Calculated properties

| formula | case | method | remark | ¹⁷O quadrupolar coupling constant C_Q [MHz] |
|---|---|---|---|---|
| amorphous InGaZnO4 | O atom (bonded to 1 In, 1 Ga and 1 Zn; to 1 In, 1 Ga and 2 Zn without the defect; 3.37 Å from the defect) at interstitial H (charge -1; as a hydroxyl; nearest metals Zn at 2.3 Å, Zn at 2.5 Å, Ga at 2.6 Å, Zn at 2.6 Å and Ga at 2.7 Å) | LAK on r2SCAN geometries | such values missed their lab check; a learned potential made the glass; metals trap two of the electrons, and in HSE06 such forms are almost never as stable as charge +1 | 4.76 |